r2SCAN with spin-orbit coupling run on CuAlTe2 [I-42d] finished: E_g (r2SCAN+SOC) = 1.57 eV; vs experimental value: band gap 2.06 eV
r2SCAN with spin-orbit coupling run on CuAlSeS [I212121] finished: E_g (r2SCAN+SOC) = 1.85 eV